{"compound": "non-crystalline In–Ga–Zn oxide with [In]:[Ga]:[Zn] = 2:3:1", "system": "O atom (bonded to 1 In and 2 Ga; 3.74 Å from the defect) at interstitial H (charge -1; as H on metal; nearest metals In at 2.0 Å, In at 2.0 Å, Ga at 2.6 Å, Zn at 3.2 Å and In at 3.3 Å)", "method": "HSE06 on r2SCAN geometries", "remark": "such values missed their lab check; a learned potential made the glass; usually not the lowest form at this charge", "NQCC C_Q for ¹⁷O [MHz]": 6.48}
{"compound": "IrAl", "space_group": "Pm-3m, no. 221", "system": "Cu_Al", "method": "PBEsol on r2SCAN geometries", "remark": "not checked against measurements; may not be converged with the cell's size", "defect formation energy of dissolved Cu, chemical potentials fixed by bulk Cu and bulk Al [eV]": 1.20}
{"compound": "low-cristobalite SiO2(101) carrying 4.9 single (Q³) SiOH groups per 100 Å²", "system": "reaction O-SiHCl2* + N2O → O-SiCl2(OH)* + N2 (oxidant's insertion; following O-H* + SiHCl3 → O-SiHCl2* + HCl; the grafted Si is bonded to one O of the surface), calculated in a cell of 1.63 square nanometers", "method": "r2SCAN+rVV10", "length of the new silicon–oxygen bond in the reaction product [Å]": 1.61, "length of the new hydrogen–oxygen bond in the reaction product [Å]": 0.96}
{"compound": "amorphous In-Zn oxide (In:Zn = 1:1)", "system": "O atom (bonded to 1 In and 3 Zn; 3.00 Å from the defect) at interstitial H (charge +1; as a hydroxyl; nearest metals In at 2.6 Å, In at 2.6 Å, In at 2.8 Å, Zn at 2.9 Å and Zn at 3.1 Å)", "method": "r2SCAN", "remark": "such values missed their lab check; a learned potential made the glass", "NQCC C_Q for ¹⁷O [MHz]": -1.58, "electric-field-gradient (EFG) asymmetry η": 0.65}
{"compound": "pristine monoclinic HfO2(001)", "system": "surface Hf atom (bonded to 6 O; 0.9 Å below the adsorbate-free surface's top heavy atom) beside reacted SiF4 (split into F3Si (on Hf and O) and F (on Hf)), surface concentration Γ = 0.95 nm⁻²", "method": "PBEsol ΔSCF on r2SCAN+rVV10 geometries", "remark": "its lab check passed, but had no case like this; the surface is metastable, as it has a lower form; other products may be lower; less sure for a transition metal in a compound", "EB(Hf 4f7/2) − EB(substrate Hf 4f7/2) [eV]": 0.03}
{"compound": "film of SiO2 on (001) Si0.75Ge0.25 fully strained to Si", "system": "Si atom (bonded to 3 Si at 2.32 to 2.36 Å and 1 Ge at 2.41 Å; 3.8 Å from the defect's centre; 7.7 Å into the Si0.75Ge0.25 from the interface) at a Ge vacancy (charge -2; 7.7 Å into the Si0.75Ge0.25 from the interface) in a stack", "method": "HSE06", "remark": "one small model of the interface; the alloy is an ordered stand-in", "ground-state IAO charge of Si [e]": 0.00}
{"compound": "the reaction CHCHCCHO* → CHCHCCH* + O* on Ir(100)", "method": "harmonic transition-state theory on rev-vdW-DF2", "remark": "this method missed its lab check on barriers; the barrier may be too low, as DFT didn't follow the whole path", "log10 of the rate constant of the forward reaction in s⁻¹ at 200 °C": 1.9, "log10 of the rate constant of the forward reaction in s⁻¹ at 300 °C": 3.9, "log10 of the rate constant of the forward reaction in s⁻¹ at 400 °C": 5.3, "log10 of the reverse reaction rate per site in s⁻¹ at unit coverages and 300 °C": 3.1}
{"compound": "wurtzite BeO", "space_group": "P63mc, no. 186", "system": "V_Be, spin magnetic moments of 1 and 0 μB in charge states -1 and -2, respectively", "method": "HISS", "remark": "such values missed their lab check", "vertical optical emission energy, conduction band to defect, charge -1 before capture [eV]": 6.37, "E_abs for electron photoemission to the conduction band from q = -2 (vertical) [eV]": 9.27, "vertical transition energy for radiative hole capture, initial charge state -2 [eV]": 1.57, "vertical absorption energy for exciting a valence band electron to the defect at charge -1 [eV]": 4.47}
{"compound": "diffusion of the interstitial H in bulk fluorite CoSi2", "method": "RPBE", "remark": "not checked against measurements", "activation energy for migration [eV]": 0.21}
{"compound": "Si0.5Ge0.5(100)-(2×1), with one H on each dimer atom", "system": "etch step (*Ge)(*Si)(*SiH)GeF + HF(g) + H2O(g) → (*Ge)(*SiH)GeF2 + *SiH + H2O(g) (HF breaking the Ge-Si back bond, with H2O as the proton's relay), at the Ge that starts bonded to F at 1.77, Si at 2.40, Si at 2.47 and Ge at 2.44 Å, whose 2.40 Å bond breaks, 1.22 nm² cell", "method": "HSE06-D3(BJ)//r2SCAN+rVV10 with a ωB97M-V cluster correction", "remark": "not checked against measurements; one random arrangement of the alloy", "co-adsorption energy of the two reactant molecules (negative if bound) [eV]": -0.95, "net energy change from isolated reactants to isolated products [eV]": -0.08, "ΔE (separated reactants → adsorbed products) [eV]": -0.52, "desorption energy of the gas-phase product [eV]": 0.44}
{"compound": "single NO molecule on suspended graphene with a one-ring hexavacancy whose 6 edge carbons are substituted by oxygen", "method": "r2SCAN+rVV10", "zero-point energy shift of the penetration transition state relative to the free-gas limit [eV]": 0.035}
{"compound": "electron-impact fragmentation of Cr(CO)5(OH2) gas into the anion Cr(CO)4(OH2)⁻ and the cation CO⁺", "method": "r2SCAN-D4//ωB97X-D3(BJ)", "remark": "not checked against measurements", "Eth (thermochemical, 0 K) [eV]": 13.94}
{"compound": "O diffusion along the Σ9 (221)[1-10] symmetric tilt grain boundary in bcc Mo", "method": "PBEsol", "remark": "the same calculation in r2SCAN missed its lab check", "energy of O in the substitutional position above its ground-state configuration there [eV]": 0.44, "interstitial O energy relative to the most stable O site there [eV]": 0.00}
{"compound": "gas-phase dissociation YCl3(PMe3) → YCl2(PMe3) + Cl", "method": "B2GP-PLYP-D3(BJ)//ωB97X-D3(BJ)", "remark": "not checked against measurements", "bond dissociation energy at 0 K [eV]": 5.81}
{"compound": "(100)-oriented δ-ZnCl2 surface", "system": "reaction Zn* + Cl* + H2O(g) → Zn(OH)* + HCl(g) at a top Zn atom (originally bonded to 4 Cl), simulation cell with a 1.82 nm² cross-section parallel to the surface", "method": "r2SCAN+rVV10", "remark": "not checked against measurements", "ligand-uptake reaction energy [eV]": 0.38}
{"compound": "AlI3 adsorbed on the Cl-precovered (7.5 nm⁻²), Al/Ni-terminated NiAl(110) surface", "system": "0.94 nm² of surface per periodic cell", "method": "rev-vdW-DF2", "remark": "this method missed its lab check on clean surfaces; it may split as it lands", "binding energy to the surface (negative if bound) [eV]": -1.20}
{"compound": "a-InGaO (In:Ga = 2:1)", "system": "O atom (neighbours Ga at 2.07 Å (which has 6 O), In at 2.11 Å (6 O), In at 2.14 Å (6 O), In at 2.42 Å (7 O); 3.67 Å from the defect) at an O vacancy (charge +2; the missing O was bonded to 2 In and 2 Ga; nearest metals In at 1.8 Å, Ga at 2.1 Å, In at 2.2 Å, Ga at 2.6 Å and Ga at 3.4 Å)", "method": "r2SCAN", "remark": "not checked against measurements; a learned potential made the glass; includes a lasting rearrangement of the glass; without the cell's charged background, about 0.2 eV higher per unit of positive charge; with the core hole its sign may differ", "initial-state oxygen 1s core-electron binding energy minus its mean value in the film without defects [eV]": -0.85, "initial-state O 1s core-level binding energy shift relative to the same atom in the defect-free structure [eV]": -0.62}
{"compound": "ZrSi2", "space_group": "Cmcm, no. 63", "system": "mode I cleavage on (101), C49 structure (c < a < b), atoms of the cut plane divided between the halves, one face ending in Si, the other in Zr and Si", "method": "r2SCAN", "remark": "this cut was chosen for its relaxed work, and a flat one may break fewer bonds", "rigid decohesion energy at an opening of 1.05 Å [J m-2]": 2.164, "rigid decohesion energy at an opening of 1.4 Å [J m-2]": 2.719, "rigid decohesion energy at an opening of 1.9 Å [J m-2]": 3.229, "rigid decohesion energy at an opening of 2.6 Å [J m-2]": 3.608, "rigid decohesion energy at an opening of 3.6 Å [J m-2]": 3.818, "unrelaxed cleavage energy at full separation [J m-2]": 3.910}
{"compound": "cyclo[CCH2CHCHCCHCHCH]_ads → cyclo[CCHCHCHCCHCHCH]_ads + H_ads at the rhodium (100) surface", "method": "harmonic transition-state theory on rev-vdW-DF2", "remark": "this method missed its lab check on barriers", "log10 of the rate constant of the forward reaction in s⁻¹ at 200 °C": 9.0, "log10 of the rate constant of the forward reaction in s⁻¹ at 300 °C": 9.7, "log10 of the rate constant of the forward reaction in s⁻¹ at 400 °C": 10.2, "log10 of the reverse reaction rate per site in s⁻¹ at unit coverages and 300 °C": 7.1}
{"compound": "InAlP2:Se (space group P-4m2) with Se substituting 1.56% of P, [Se_P] = 3.4×10²⁰ cm⁻³", "system": "chemically ordered alloy, periodic neutral impurities, r2SCAN lattice of the undoped host, spin-orbit coupling neglected", "method": "TASK on r2SCAN geometries", "remark": "the same calculation in HSE06 missed its lab check; the band edge that is followed isn't the host's outermost in this method", "computed energy gap change due to doping, between the band edges of host character [eV]": -0.023}
{"compound": "Zn2SnO4 (P4122) with a 3.12% Ti fraction on the Zn sublattice (7.7×10²⁰ cm⁻³)", "system": "neutral dopant in a periodic supercell, site coordinated by 6 O, undoped r2SCAN lattice parameters, without SOC", "method": "TASK on r2SCAN geometries", "remark": "not checked against measurements; one dopant per cell can't show mixed charge states", "no. of mobile electrons per dopant atom": 1}
{"compound": "gas-phase dissociative electron attachment e⁻ + NbF5(OMe2) → NbF4(OMe2)⁻ (as loosely held pieces) + F", "method": "PBE0-D3(BJ)//ωB97X-D3(BJ)", "remark": "not checked against measurements", "Eth (thermochemical, 0 K) [eV]": 4.47}
{"compound": "reactant complex of the gas-phase oxidative addition Rh(EtCp) + SiHCl3 → RhH(SiCl3)(EtCp)", "system": "triplet spin state", "method": "ωB97X-D3(BJ)", "Si–H separation for the bond that undergoes scission in the reaction [Å]": 1.47, "Si-H Mayer bond order (bond broken by the reaction)": 0.93, "rhodium–silicon distance for the bond that the reaction forms [Å]": 2.42, "Rh-Si MBO (bond formed on reaction)": 0.55, "rhodium–hydrogen distance for the bond that the reaction forms [Å]": 3.05, "Rh-H MBO (bond formed on reaction)": 0.00}
{"compound": "gas-phase dissociation of the SnCl3(NiPr2)⁺ cation to SnCl3 plus a rearranged NiPr2⁺", "method": "ωB97M-V//ωB97X-D3(BJ)", "remark": "not checked against measurements; the ion is at best metastable", "dissociation energy at 0 K [eV]": -0.82}
{"compound": "AlN(000-1) covered with H", "system": "neutral Sb atom on N's site, H on 75% of the outermost-layer atoms, 1.00 nm² cell", "method": "RPBE//r2SCAN+rVV10", "remark": "r2SCAN+rVV10 missed its lab check; includes a rearrangement of the surface", "segregation energy from the fifth atomic layer to the top atomic layer (a covered site) (negative if favourable) [eV]": -4.08, "segregation energy from the fifth atomic layer to the top atomic layer (a threefold site) (negative if favourable) [eV]": -5.47, "third-layer segregation energy relative to the fifth layer, negative if favourable [eV]": -0.44}
{"compound": "non-crystalline In–Ga–Zn oxide with [In]:[Ga]:[Zn] = 1:2:1", "system": "O atom (bonded to 3 In and 1 Zn; 3.31 Å from the defect) at an O vacancy holding one H (charge +1; as H on metal; the missing O was bonded to 1 In and 2 Zn; nearest metals Zn at 1.9 Å, In at 1.9 Å, Zn at 1.9 Å, Ga at 3.5 Å and Ga at 3.7 Å)", "method": "HSE06 on r2SCAN geometries", "remark": "such values missed their lab check; a learned potential made the glass; includes a lasting rearrangement of the glass", "NQCC C_Q for ¹⁷O [MHz]": 2.16}
{"compound": "beta-Ga2O3", "space_group": "C2/m, no. 12", "system": "nearest-neighbor V_O–C_O pair, 3-fold Ga-coordinated O site (mean distance 1.91 Å) and 4-fold Ga-coordinated O site (mean distance 2.01 Å), total magnetic moment 0 μB for q = 0 and 1 μB for q = -1", "method": "HISS", "remark": "one charge is never the lowest (negative U); one vibration describes it poorly; the host also self-traps holes; from an extrapolated curve; such barriers missed their lab check, and real ones can be far lower", "nonradiative hole capture barrier in the Marcus approximation, charge state -1 before capture [eV]": 0.58}
{"compound": "Os", "space_group": "P63/mmc, no. 194", "system": "freestanding (0001) thin film (t = 0.65 nm), 3 layers of atoms, upper face decorated with ordered chlorine adatoms (7.7 nm⁻²), J ∥ [1-100], T = 300 K", "method": "PBEsol + non-self-consistent spin-orbit coupling on rescaled r2SCAN geometries", "remark": "not checked against measurements; the adsorbed atoms are so close that they probably repel and overlap", "conductance per unit width in the ballistic limit [G₀/nm]": 9.76, "ballistic conductance per unit area [×10¹⁵ S/m²]": 1.17, "Sharvin conductance per unit area relative to the bulk value": 1.07, "bulk-normalized conductivity (CRTA, same τ as bulk)": 0.891, "G_bal/G_bal,clean along the same crystal direction": 0.805}
{"compound": "Si", "system": "nearest-neighbor Cu_i–Sn_Si pair, 0 charge state, S = 1/2, near-C2v symmetry", "method": "PBEsol on HSE06 geometries", "remark": "probably depends on the cell's size", "total spin-up minus spin-down population of the Cu atoms [electrons]": 0.09, "total spin-up minus spin-down population of the Si atoms [electrons]": 0.90, "total spin-up minus spin-down population of the Sn atoms [electrons]": 0.01}
{"compound": "HfZrO4", "space_group": "Pc", "system": "N on O's site, on the O site with 2 Hf + 2 Zr neighbours at a mean 2.19 Å, net spin 0 μB at charge +5 and 1 μB at charge +4, in a metastable form at charge +5", "method": "HISS", "remark": "it has rearranged away from the named sites; one charge is never the lowest (negative U); an unsure charge correction; a lower structure may be missing; the host itself traps this carrier about as well; this method missed its lab check", "(5+/4+) thermodynamic transition level above the valence band edge [eV]": 0.64, "(5+/4+) thermodynamic transition level below the conduction band edge [eV]": 5.85}
{"compound": "otherwise clean Ge(001)-2×1", "system": "reaction GaCH3* → Ga* + CH3* (decomposition of an adsorbed fragment; the group's CH3 moves to a surface Ge atom that is three or more bonds from its site) bridging neighbouring atoms of two dimers in one row (Ge and Ge), 2.56 nm² cell", "method": "transition-state theory on HSE06-D3(BJ)//r2SCAN+rVV10", "remark": "r2SCAN+rVV10 missed its lab check on barriers", "log₁₀ of the first-order rate constant for barrier crossing at 300 °C, in s⁻¹": 5.6, "log₁₀ of the first-order rate constant for barrier crossing at 400 °C, in s⁻¹": 6.6, "log₁₀ of the first-order rate constant for barrier crossing at 500 °C, in s⁻¹": 7.4}
{"compound": "Mg-substituted Ge (Fd-3m, dopant site fraction 3.12%, dopant density 1.4×10²¹ cm⁻³)", "system": "periodic dopants in charge state q = 0, undoped lattice parameters from r2SCAN, w/o SOC, CB edge taken as Ec(L)", "method": "HSE06 on r2SCAN geometries", "remark": "not checked against measurements; the band edge that is followed isn't the host's outermost in this method", "computed bandgap of the undoped material [eV]": 0.733}